Calculated properties

Crystal  System  Method  Remark  E_FS relative to neutral DB + HCl(g) [eV]
a Ge dangling bond (backed by two Si and one Ge) near the interface of SiO2 on relaxed Si0.5Ge0.5(001)  0.9 Å into the Si0.5Ge0.5 from interface 1, total charge 0, reaction: Ge• + HCl → Ge-Cl + H  DFT (r2SCAN)  one path at one site in one model; the released atom ends up bonded, not free; an end point may not be fully relaxed; the path dips below its end; the products have a lower arrangement; not checked against measurements  0.46